Ti3MoSi4 [Pm] by OFR2 → density of states N(E) averaged over approximately E_F ± 0.4 eV 0.589 states/eV per atom
VCr₄Te₈ [P3̄m1], Cd_Cr center (8-fold site), 1 in 8 by N12 → density of states N(E) averaged over approximately E_F ± 0.4 eV 0.610 states/eV per atom, spin polarization P close to the Fermi level 51.06 %, M_tot per cell 22.39 μB, maximum site-projected spin moment 2.752 μB
Ru7Ni3 [P-6m2] by MS-PBEl → density of states N(E) averaged over approximately E_F ± 0.4 eV 1.040 states/eV per atom, spin polarization P close to the Fermi level -19.93 %, maximum site-projected spin moment 0.716 μB
SnAu₂Y₂ [P4₂/mnm] by v2-sregTM → density of states N(E) averaged over approximately E_F ± 0.4 eV 0.470 states/eV per atom
BiBa₇Sb₂O₂ [I4/mmm] by r²SCAN+D3(BJ) → density of states N(E) averaged over approximately E_F ± 0.4 eV 0.479 states/eV per atom
PdNbTa [P4/nmm], neutral V_Ta center, 24-atom cell by HSE06 → density of states N(E) averaged over approximately E_F ± 0.4 eV 0.597 states/eV per atom
In3BiTe4 [I4/mmm], neutral Te vacancy (next to 2 Bi and 4 In), 32-atom cell by LDA → density of states N(E) averaged over approximately E_F ± 0.4 eV 0.426 states/eV per atom
Ge3Si11C2 [P1], B substituting for C (next to 4 Si), 1 in 4 by r²SCAN+SOC → density of states N(E) averaged over approximately E_F ± 0.4 eV 0.092 states/eV per atom
Co₂TaTi [P4/mmm], neutral V_Ta center, 32-atom cell by r²SCAN+rVV10 → density of states N(E) averaged over approximately E_F ± 0.4 eV 0.918 states/eV per atom
PdCo₁₃ [Cm], neutral V_Co center (site 3 of 13), 42-atom cell by PBEsol → density of states N(E) averaged over approximately E_F ± 0.4 eV 0.996 states/eV per atom, spin polarization P close to the Fermi level -55.52 %, M_tot per cell 62.9 μB, maximum site-projected spin moment 1.766 μB
Pt2NiGe4 [R-3m], neutral Pt vacancy, 28-atom cell by HSE06 → density of states N(E) averaged over approximately E_F ± 0.4 eV 0.296 states/eV per atom
Zr₄HfC₄ [I4/m] by PBEsol → density of states N(E) averaged over approximately E_F ± 0.4 eV 0.294 states/eV per atom
InPd₃ [Pm3̄m], Cu_In center, 25% Cu by PBEsol → density of states N(E) averaged over approximately E_F ± 0.4 eV 0.869 states/eV per atom
TiTa₂Si₃C₆ [P3m1], neutral Ti_Ta center (site 1 of 2), 36-atom cell by r²SCAN+D3(BJ) → density of states N(E) averaged over approximately E_F ± 0.4 eV 0.289 states/eV per atom
B1 ZrN by r²SCAN+D3(BJ)-ATM → density of states N(E) averaged over approximately E_F ± 0.4 eV 0.320 states/eV per atom
Cu₉YCa₂ [C2/m], neutral V_Cu center (site 2 of 3), 36-atom cell by EV93 → density of states N(E) averaged over approximately E_F ± 0.4 eV 0.534 states/eV per atom